Al3PAs2 (space group Cm) | PET-OMAD-S (machine-learned potential) | atomic volume: 22.0 Å^3/atom
CaCl2 (space group Fm-3m, no. 225), under biaxial strain of +3% in the (001) plane | GLLB-SC | calculated lowest direct bandgap: 8.324 eV; vs measured: unstrained CaCl2 (Pnnm): band gap 10.5 eV (single crystal, XPS and quantum yield)
YSc4InN6 (space group C2/m, no. 12) | DFT-LDA | harmonic average of the effective mass of holes over crystal directions: 0.468 mₑ
NiAl2 (space group P2_1/m, no. 11) | DFT (PBE) | density of states within about 0.2 eV of the Fermi energy: 0.464 states/eV per atom
PbFCl (space group P6_3/mmc, no. 194) | SCAN | harmonic average of the effective mass of holes over crystal directions: 0.870 mₑ
rock-salt NaBr, under biaxial strain of -3.6% in the (001) plane | DFT (PBEsol) | harmonic average of the effective mass of holes over crystal directions: 0.902 mₑ | E_strain: 12.75 meV per atom | average of the two in-plane principal stresses (tension taken as positive): -2.383 GPa
RbLaSn2S6 (space group P4/mmm) | SevenNet-l3i5 (machine-learned potential) | K0: 55 GPa
AlBN2 (space group P3m1, no. 156), at p = 6 GPa | rev-vdW-DF2 | relative change in volume ΔV/V0: -2.578 %
MgZnSeTe (space group Pmm2, no. 25), under biaxial strain of +1.5% in the (001) plane | WC | calculated E_gap: 1.32 eV
NbW2MoS8 (space group P-6m2, no. 187) | DFT-LDA (remark: doubtful: it includes the strain energy of another functional's geometry) | E_f: -1.10 eV per atom
NaSbS3 (space group R3c, no. 161) | DFT (PBEsol) | E_f: -0.33 eV per atom
CaAl2ZrO6 (space group P4/mmm, no. 123), with the lattice vectors of SrAl2ZrO6 | r2SCAN meta-GGA | calculated lowest direct bandgap: 2.784 eV